* initially bare Si(100), with buckled dimers (p(2×2)), then modified (added F: 8.5 per nm²), recoil ejection of SiF2 from the surface, kick along the outward normal to the group SiF2 as a whole, which has 2 Si-Si bonds to the surface and whose Si lies 1.49 Å below the highest atom, 1.18 nm² cell at 0 K, one trajectory after a recoil of 5.12 eV: r²SCAN molecular dynamics (remark: may be off, as the trajectory didn't conserve energy well) max. SiF₂ restoring force 3.36 eV/Å, vertical displacement of SiF₂ at maximum force 1.16 Å, SiF₂ exit angle relative to the normal as it clears the surface 12 deg, in-plane translational energy of SiF₂ on leaving the surface 0.01 eV, internal (rotational + vibrational) kinetic energy of the ejected SiF₂ as it comes clear 0.05 eV, slab KE as the SiF₂ fragment clears the surface 1.30 eV